Computed values

Q: What does HISS give for Sc4SbTe4 (C2/m) (-1% uniaxial strain along [001])?
A: The volume is 27.6 Å³/atom.

Task: estimate the LAK result for the Hf-Mo compound Hf4Mo (R-3m).
Answer: density of states within about 0.2 eV of the Fermi level 0.772 states/eV per atom